First-principles data

the aqueous cleavage of the Si-N bond of Si(NH2)2-NH in the ring Si(NH2)2NH(SiH2NH)2 (a cluster model of silicon nitride) by OH⁻, 3 further explicit waters, etchant at 1 mol/L, associative path / LC-ωPBE-D3(BJ)/SMD//B3LYP-D4 (remark: this method missed its lab check; ωB97M-V's Si-N barriers are far below those from measured etch rates) / activation free energy at 25 °C (largest rise from the reactants or any earlier minimum) 66.3 kJ/mol / log10 of the Eyring rate constant per bond (s⁻¹) at 25 °C and 1 M etchant 1.2
bare β-Si3N4 (0001) surface, surface Si atom (bonded to 3 N, and to C of the adsorbate; 0.2 Å below the adsorbate-free surface's top heavy atom; Si-N 1.72 to 1.81 Å, Si-adsorbate C 1.86 Å) beside reacted SiMe3(NMe2) (split into C4H11NSi (on N and Si), H (on N) and CH3 (on Si)), coverage 0.67 per nm² / r2SCAN ΔSCF on r2SCAN+rVV10 geometries (remark: its lab check passed, but had no case like this; the surface is metastable, as it has a lower form; other products may be lower) / Si 2p3/2 binding energy (referenced to the vacuum level of the adsorbate-free surface, calibrated to one measured line) 107.10 eV / binding energy offset of the silicon 2p3/2 photoemission peak from the substrate's own peak 0.29 eV / Si 2p3/2 initial-state shift vs. the substrate line 0.27 eV / final-state contribution to the Si 2p3/2 core-level shift relative to the substrate peak 0.02 eV
amorphous Al2O3 on amorphous InGaZnO4, Zn atom (bonded to 4 O at 1.91 to 2.10 Å; 1.8 Å into the amorphous InGaZnO4 from the interface) in a stack / PBEsol ΔSCF on HSE06 geometries (remark: atoms' shifts narrowly missed their lab check; one small model of the interface) / Zn 2p core-level shift with respect to the mean binding energy in the a-InGaZnO4 interior 0.25 eV / initial-state Zn 2p core-level shift with respect to the average line position inside the a-InGaZnO4 0.10 eV / ΔBE(Zn 2p) from final-state screening (vs. a-InGaZnO4 interior average) 0.15 eV
Al7BN8 in Cm, Cl at the N position (Cl_{N}), an ordered alloy, on the 2a site with 1 B + 3 Al neighbours at a mean 1.83 Å / HSE06 hybrid DFT (remark: this charge state isn't settled) / shortest Cl–Al bond length, q = +2 2.23 angstrom / displacement of Cl from the lattice site in charge state +2 0.18 angstrom / shortest Cl–Al bond length, q = 0 2.22 angstrom / displacement of Cl from the lattice site in charge state 0 0.05 angstrom / shortest Cl–B bond length, q = -2 1.78 angstrom / displacement of Cl from the lattice site in charge state -2 1.65 angstrom